DFT results

Within DFT-LDA, Pt1 Se2 Ta1 Te2 (P3m1, no. 156) (remark: doubtful: it includes the strain energy of another functional's geometry) is found to have a ΔHf of -0.40 eV per atom. Within PBE+U, YAgCoF6 (P321) is found to have a ΔHf of -2.98 eV per atom. Within revPBE+D3(BJ), Au4 Ga1 Pb1 (R3, no. 146) (remark: doubtful: it includes the strain energy of another functional's geometry) is found to have a ΔHf of 0.02 eV per atom. Within GGA-PBEsol, Ge2 Pb1 (P3m1, no. 156) is found to have a ΔHf of 0.22 eV per atom. CdMnS2 (P-3m1) was studied in GGA-PBEsol (remark: not the ground state), where its ΔHf equals -0.44 eV per atom. Ag1 Au1 Br1 I1 (P3m1, no. 156) was studied in DFT-LDA (remark: doubtful: it includes the strain energy of another functional's geometry), where its ΔHf equals -0.23 eV per atom. C6 Ge1 Si6 Sn1 (R3m, no. 160) was studied in DFT-LDA (remark: doubtful: it includes the strain energy of another functional's geometry), where its ΔHf equals 0.19 eV per atom. Within MACE-MPA-0 (machine-learned potential), Ge1 Ir2 Pt2 Si3 (Pm, no. 6) is found to have a ΔHf of -0.64 eV per atom. ordered CdS0.8Se0.2 (Immm, no. 71) was studied in DFT-LDA, where its ΔHf equals -0.56 eV per atom. Within r2SCAN meta-GGA, Cd2 Mg1 O4 Sn1 (P3m1, no. 156) (remark: doubtful: it includes the strain energy of another functional's geometry) is found to have a ΔHf of -1.45 eV per atom. Within GGA-PBEsol, I3 Rb1 Sr1 (Pnma, no. 62) is found to have a ΔHf of -1.82 eV per atom. Within r2SCAN meta-GGA, As1 Ga4 P2 Sb1 (Cm, no. 8) (remark: doubtful: it includes the strain energy of another functional's geometry) is found to have a ΔHf of -0.39 eV per atom. Within GGA-PBEsol, Pd6Ge2Si (P-6) is found to have a ΔHf of -0.64 eV per atom. Within DFT-LDA, SnMoS4 (P3m1) (remark: doubtful: it includes the strain energy of another functional's geometry) is found to have a ΔHf of -0.55 eV per atom. Pt1 S4 V1 (C2/m, no. 12) was studied in optB88-vdW (remark: doubtful: it includes the strain energy of another functional's geometry), where its ΔHf equals -0.67 eV per atom. Al1 As1 Ga1 N1 (P3m1, no. 156) was studied in MACE-MPA-0 (machine-learned potential), where its ΔHf equals -0.38 eV per atom.